PBE-D3 gives (CH3)3SiNHCH3 at T = 180 °C an energy at the saddle point on the oxide surface of 0.29 eV, a ΔE of reaction on oxide of -0.71 eV and a log₁₀(selectivity for oxide) of 9.07. PBE-D3 predicts that trimethylmethoxysilane at a temperature of 140 °C has an energy at the saddle point on the oxide surface of 0.86 eV, a ΔE of reaction on oxide of -0.26 eV and a log₁₀(selectivity for oxide) of 2.96.